First-principles data

1. saturated AlN(10-10) with one Al–NH2 bond per topmost Al and one N–H bond per topmost N, band of the torsion of NH2 bonded to Al (mixed with the wag of NH2 bonded to Al; rock of NH2 bonded to Al; one mode per cell) at the reacting site before the step N-H* + MoO2Cl2 → N-MoO2Cl* + HCl, computational cell 0.9 nm² in area: rev-vdW-DF2 (remark: less sure, as it couples to atoms that were held) vibrational frequency in the harmonic approximation 622 cm^-1
2. NbN in P-6m2, Cl trapped at a vacancy of N, Cl next to 6 Nb and 8 N: r2SCAN meta-GGA shortest Cl-Nb interatomic distance 2.36 Å, shortest Cl-N interatomic distance 2.92 Å, Cl offset from the closest perfect-lattice N position (a vacancy) 0.00 Å
3. Ti2N in P42/mnm, Na migration by the vacancy mechanism, on Ti's site, paired with a vacancy of Ti: RPBE on r2SCAN geometries (remark: the same calculation in r2SCAN missed its lab check) extrinsic diffusion activation energy (fixed vacancy concentration) 1.91 eV
4. ZnO (P63mc) with V on 6.25% of the Zn sites (2.6×10²¹ cm⁻³), periodic array of neutral dopants, at the undoped r2SCAN lattice, no spin-orbit coupling: r2SCAN meta-GGA (remark: the same calculation in HSE06 missed its lab check) rigid-band optical mass m*_opt along c of the undoped crystal at matched electron density 0.570 m₀, rigid-band optical mass m*_opt perpendicular to c of the undoped crystal at matched electron density 0.592 m₀
5. unsupported 6-cation-layer HfO2 (111) slab cleaved from the monoclinic P21/c phase, bare, Ti_Hf doping, 1 per 49 Å² cell, dopants in the topmost cation layer: PBEsol on r2SCAN+rVV10 geometries (remark: the same calculation in r2SCAN+rVV10 missed its lab check) E_seg (vs. middle of the film, negative = favorable) -0.321 eV per Ti
6. amorphous In-Ga-Zn-O (In:Ga:Zn = 3:1:1), Ga atom (bonded to 4 O; 2.91 Å from the defect) at interstitial H (charge +1; as a hydroxyl; nearest metals In at 2.6 Å, Ga at 2.7 Å, In at 2.7 Å, In at 2.8 Å and In at 2.8 Å): HSE06 on r2SCAN geometries (remark: such values missed their lab check; a learned potential made the glass; the sign means little, as η is near 1) gallium-71 quadrupolar coupling C_Q 14.9 MHz
7. tetragonal P42/nmc ZrO2 with Nd substituting 6.25% of the cation sites and charge-compensating vacancies on 1.56% of the O sites, +2% biaxial strain relative to the polar phase's (111) plane, lowest-energy orientation for this phase, one Zr30Nd2O63 SQS cell: r2SCAN meta-GGA (remark: not checked against measurements; the tetragonal cell is distorted, and is tetragonal only on average; 4f levels left out) calculated band-gap energy (counting any defect levels) 4.3 eV
8. polar orthorhombic (Pca21) HfO2 with In on 6.25% of the cation sites and compensating vacancies on 1.56% of the O sites, (001) film at -2% biaxial strain, one quasi-random Hf30In2O63 cell, uniform polarization reversal with the polar and spacer layers swapping roles: DFT (PBEsol) (remark: not checked against measurements) ferroelectric switching energy barrier 64.9 meV per formula unit, end-point energy difference of the switching path (final minus initial) at fixed dopant arrangement 13.5 meV per formula unit, Psp (half the switching charge along c) 55.9 μC/cm²
9. gas-phase dissociative electron attachment e⁻ + C2F5CH=CH2 → CH2CHCF2⁻ + CF3, parent molecule: 3,3,4,4,4-pentafluoro-1-butene: CCSD(T)//ωB97X-D3(BJ) (remark: not checked against measurements) 0 K thermochemical limit for the reaction 2.98 eV
10. clean Mo(110), surface Mo atom (bonded to 10 Mo, and to Hf of the adsorbate; 0.1 Å below the adsorbate-free surface's top heavy atom) beside intact adsorbed Hf(OtBu)4, surface concentration Γ = 0.65 nm⁻²: r2SCAN ΔSCF on r2SCAN+rVV10 geometries (remark: its lab check passed, but had no case like this) Mo 3d5/2 core-level binding energy relative to EF (calibrated against one experimental peak) 227.40 eV, Mo 3d5/2 core-level shift with respect to the substrate line -0.49 eV, initial-state contribution to the Mo 3d5/2 core-level shift relative to the substrate peak -0.47 eV, final-state contribution to the Mo 3d5/2 core-level shift relative to the substrate peak -0.02 eV
11. interstitial H in amorphous In-Ga-Sn oxide (In:Ga:Sn = 4:1:1), 155-atom sample no. 6, Fermi level at the conduction band minimum, against ½H2: HISS (remark: a learned potential made the glass; not checked against measurements; includes a lasting rearrangement of the glass) E_form at the most stable site (OH beside 2 trapped e⁻, q = -1) -0.55 eV
12. added Ca atom in a-Si2N2O, net charge 0, mean of the cells: PBEsol on r2SCAN geometries (remark: not checked against measurements; a learned potential made the glass; the guest binds to a flaw of the glass in some cells; a lower path may be missing; the glass settles at the lowest site, which raises the barrier) Em (10 Å, from lowest-energy site) 3.27 eV